* SrRuPb2O6 in P21/c, (001) surface, 12.4 Å film: r²SCAN net magnetic moment 0.2 μB/atom
* Ag2SnAsSe4 in P1, No. 1, Va_Ag^{0} (site 1 of 2), 32-atom supercell: r2SCAN+D3(BJ)-ATM (remark: doubtful: the cells may differ in a second way, such as a distortion that only some of them made, so their differences needn't come from the stated change) density of states within about 0.4 eV of the Fermi level 0.274 states/eV per atom
* MgMnBi2S4Br2(1 1 0) slab in C2/m, No. 12, d_slab = 11.1 Å: PBEsol+U (remark: not the ground state; doubtful: it includes the strain energy of another functional's geometry) surface energy 0.4 J/m2
* MnGe4Se5(1 0 0) slab in I4, No. 79, d_slab = 8.7 Å: optPBE-vdW net magnetic moment 0.5 μB/atom
* Co2NiCuAl4 in P4/mmm, No. 123, Ni_Cu^{0}, 32-atom supercell: GGA-PBEsol density of states within about 0.4 eV of the Fermi level 0.539 states/eV per atom, spin polarisation near the Fermi level -3.82 %, net spin moment of the cell 2.767 μB, largest spin moment on one atom 0.327 μB
* Ga5N2P2As(1 0 0) slab in Imm2, No. 44, d_slab = 5.5 Å: HISS theoretical smallest direct gap 1.294 eV
* Zr3Ni4As2Sb2 in I-42m, No. 121: GGA-PBEsol volume 18 Å³/atom
* Mn2Co3Al in Cmmm, (010) surface, 17.8 Å film: r²SCAN net magnetic moment 1.5 μB/atom
* Cd3Zn4Te7 in R3m, No. 160, Va_Te^{0} (site 6 of 7), 42-atom cell, chemical potentials of the pure elements: GGA-PBEsol formation energy 2.4 eV
* Te4O9 in R-3, Br substituting for Te (6-fold site), 1 in 8: r2SCAN+rVV10 lattice constant a 9.418 Å, lattice constant c 14.30 Å, mean distance from the doped site to its 6 nearest neighbours 1.966 Å, change in volume per atom 1.345 %
* Ca2LaZn3 in P4/mmm, No. 123: WC density of states within about 0.2 eV of the Fermi level 0.787 states/eV per atom
* CdGa2GeO6 in C2/c: r²SCAN (remark: doubtful) hole mass (harmonic mean over directions) 8.170 m_e
* VNi2Ga(1 1 0) slab in Fm-3m, No. 225, d_slab = 6.1 Å: GGA-PBEsol theoretical band gap 0.0 eV
* ω-Ti(10-11) slab, d_slab = 11.4 Å: r2SCAN+rVV10 surface energy 2.4 J/m2; vs experiment: Ti (phase not stated): mean surface energy 1.69 J/m² (at melting point)
* Ti3Co2Au3(10-10) slab in P-62m, No. 189, d_slab = 11.8 Å: HSEsol work function 4.1 eV
* Ga4N2PAs in Cm, neutral As interstitial, 32-atom cell, from the pure elements: r2SCAN+SOC (remark: doubtful: it includes the strain energy of another functional's geometry) formation energy 2.8 eV
* VCo2Pt in R-3m, No. 166, Co_Pt^{0}, 36-atom supercell: vdW-DF2 (remark: doubtful) density of states within about 0.4 eV of the Fermi level 0.825 states/eV per atom, spin polarisation near the Fermi level -17.71 %, net spin moment of the cell 8.709 μB, largest spin moment on one atom 0.727 μB
* Pb7Se6Te(0 0 1) slab in C2/m, No. 12, d_slab = 9.6 Å: r²SCAN surface energy 0.3 J/m2
* SnSi5C2Ge4 in P1, No. 1, Va_Si^{0} (site 4 of 5), 24-atom supercell: GGA-PBEsol (remark: doubtful: it relaxed to a cell whose proportions differ from the given one's by over 8%) density of states within about 0.4 eV of the Fermi level 0.236 states/eV per atom
* NaLaTiO4 in P4/nmm, (100) surface, 5.6 Å film: r2SCAN+D3(BJ) theoretical band gap 2.7 eV
* MoPt5 in Cmmm, (010) surface, 17.7 Å film: GGA-PBEsol density of states within about 0.2 eV of the Fermi level 1.242 states/eV per atom
* Ti3WCo2 in P4/mmm, No. 123: PBEsol+SOC density of states within about 0.4 eV of the Fermi level 0.964 states/eV per atom
* Cu2CdSnBi2 in P-4m2, No. 115: GGA-PBEsol (remark: doubtful) density of states within about 0.4 eV of the Fermi level 0.354 states/eV per atom, energy of mixing from CuSnBi and CuCdBi in the F-43m structure 10.47 meV/atom
* Ca3SbBr3 in Pm-3m, No. 221: GGA-PBEsol volume 31 Å³/atom